| Crystal | Space group | System | Theory | Remark | Ionization energy [eV] | expt. |
|---|---|---|---|---|---|---|
| moganite (silica) | C2/c | (001)-oriented surface, thickness t = 10.3 Å | DFT-r2SCAN | - | 6.99 | SiO2 (amorphous): ionisation energy = 9.4 eV |
| epsilon-indium monoselenide | - | two-dimensional structure, thickness of 2 layers | HSEsol | - | 6.14 | - |
| ordered Mg0.5Zn0.5O | C2/m | (100)-oriented surface, thickness t = 12.9 Å | DFT-PBE | - | 5.21 | - |
| γ-TeO2 | P212121 | (010) surface, 10.2 Å film | HSE03 | - | 6.52 | - |
| Ga3NPAs | Cm | (010)-oriented surface, thickness t = 5.5 Å | vdW-DF-cx | - | 5.23 | - |
| ZrPtGe | F-43m | (110)-oriented surface, thickness t = 4.3 Å | DFT-r2SCAN | - | 4.04 | - |
| R8 silicon | R-3 | (10-11)-oriented surface, H-terminated 19.8 Å slab | DFT-PBE | - | 4.13 | - |
| GeSc2SeTe3 | Imm2 | (010)-oriented surface, thickness t = 8.6 Å | HSEsol | - | 4.67 | - |
| GeSi5 | I-4m2 | (100) surface, 5.9 Å film, hydrogen-capped | HSE06@PBE | - | 5.21 | - |
| As4S3Se3 | - | sheet | DFT-PBE | doubtful | 5.25 | - |
| ordered In0.5Ga0.5Se | R3m | two-dimensional structure, thickness of 3 layers | DFT (LDA) | doubtful | 5.83 | - |
| HfZrC2 | R-3m | (10-10) surface, 3.8 Å film | DFT-PBEsol | - | 3.63 | - |